Q: What does r2SCAN+D3(BJ)-ATM+SOC give for the hafnium tantalum gallium germanide Hf6Ta4Ga5Ge (#5) (intermediate pair)?
A: The density of states within about 0.4 eV of the Fermi level is 0.423 states/eV per atom.